DFT results

Within rev-vdW-DF2, adsorbed CCCH₂CH₂C(O)O on Ir(100) is found to have a nearest surface Ir distance from adsorbate C of 2.00 angstrom, a nearest surface Ir distance from adsorbate O of 2.06 angstrom, a maximum C–C bond distance in the adsorbate of 1.56 angstrom and a length of the C–O bond in the adsorbed state of 1.27 angstrom.